Calculated properties

DFT-PBE run on HgSSeZn [R3m, no. 160], +2% equibiaxial strain in (0001) (remark: without LO-TO splitting) finished: maximum zone-center phonon frequency (no LO-TO splitting) = 250 cm-1
DFT-PBEsol run on CNTiZr [P4/mmm, no. 123] finished: lowest optical phonon frequency at Γ (imaginary shown as negative) = 237.6 cm-1